First-principles data

Q: What does r2SCAN meta-GGA give for NbPd<sub>8</sub>Zn<sub>2</sub> (space group C2/m, #12)?
A: The V<sub>zz</sub> at the Nb nucleus is -0.78 ×10²¹ V/m², the Nb-site field-gradient asymmetry parameter is 0.66, the unsigned quadrupole coupling constant (QCC) of Nb is 6.03 MHz, the highest Nb NQR frequency is 0.970 MHz, the V<sub>zz</sub> at the Zn nucleus is -1.90 ×10²¹ V/m² and the Zn-site field-gradient asymmetry parameter is 0.24.

Q: What does r2SCAN meta-GGA give for BaSrZn<sub>4</sub> (space group Imm2, #44)?
A: The cell volume per atom is 25 A^3/atom.

Task: estimate the HSE06 hybrid DFT result for NiSc<sub>2</sub>N<sub>2</sub> (space group I4/mmm, #139).
Answer: computed bandgap energy 0.0 eV

Q: What does r2SCAN+rVV10 give for C<sub>26</sub>H<sub>20</sub>N<sub>2</sub>O<sub>2</sub>S<sub>4</sub> (space group P-1, #2)?
A: The crystal density is 1.58 g/cm3.

Task: estimate the r2SCAN+rVV10 result for Tm<sub>2</sub>MgSe<sub>4</sub> spinel.
Answer: V<sub>zz</sub> at the Mg nucleus 0.00 ×10²¹ V/m², V<sub>zz</sub> at the Se nucleus 6.20 ×10²¹ V/m² and Se-site field-gradient asymmetry parameter 0.00

Q: What does r2SCAN meta-GGA give for Ti<sub>3</sub>Ni<sub>4</sub>Si<sub>4</sub> (space group Immm, #71)?
A: The total solar absorptance of an opaque surface is 46 %, the luminous transmittance T<sub>lum</sub> for a 10 nm thin film is 22 %, the width of the hyperbolic frequency range is 0.00 eV and the average imaginary part of the interband relative permittivity (800–2500 nm) is 35.

Task: estimate the r2SCAN+U result for CaTiF<sub>5</sub> (space group P2<sub>1</sub>/c, #14).
Answer: V<sub>zz</sub> at the Ca nucleus -2.26 ×10²¹ V/m², Ca-site field-gradient asymmetry parameter 0.59, unsigned quadrupole coupling constant (QCC) of Ca 2.23 MHz, highest Ca NQR frequency 0.461 MHz, V<sub>zz</sub> at the Ti nucleus 6.94 ×10²¹ V/m² and Ti-site field-gradient asymmetry parameter 0.83

Q: What does r2SCAN meta-GGA give for BaYScO<sub>4</sub> (space group Pnma, #62)?
A: The m*<sub>DOS</sub> (electrons) is 2.0 m_e, the conduction-band effective DOS at 300 K is 7.2e+19 cm^-3, the E<sub>CB2</sub> − E<sub>CB1</sub> is 0.00 eV, the effective mass (holes) is 2.3 m_e, the density of states effective mass of holes is 5.7 m_e and the 300 K effective density of valence-band states N<sub>V</sub> is 3.4e+20 cm^-3.

Task: estimate the r2SCAN meta-GGA result for SrPdGe<sub>3</sub> (space group I4mm, #107).
Answer: ħω_p (intraband, unscreened) 5.26 eV, minimum unscreened plasma energy over polarizations 4.13 eV, lowest bulk plasmon energy 14.10 eV, plasmonic figure of merit −ε′/ε″ at 633 nm 0.05, total solar absorptance of an opaque surface 41 % and luminous transmittance T<sub>lum</sub> for a 10 nm thin film 31 %

Q: What does r2SCAN meta-GGA give for Sc<sub>2</sub>Ir<sub>3</sub>Si (space group R-3m, #166)?
A: The cell volume per atom is 16 A^3/atom.

Q: What does r2SCAN meta-GGA give for Sc<sub>7</sub>In<sub>3</sub>N<sub>2</sub> (space group Cmmm, #65)?
A: The interband part of Im ε(ω) at a photon energy of 0.5 eV is 25, the interband part of Im ε(ω) at a photon energy of 0.75 eV is 14, the interband part of Im ε(ω) at a photon energy of 1 eV is 16, the interband part of Im ε(ω) at a photon energy of 1.25 eV is 16, the interband part of Im ε(ω) at a photon energy of 1.5 eV is 20 and the interband part of Im ε(ω) at a photon energy of 2 eV is 18.

Q: What does r2SCAN meta-GGA give for UAl2 (space group Fd-3m)?
A: The density of states at the Fermi level is 0.87 per eV per atom.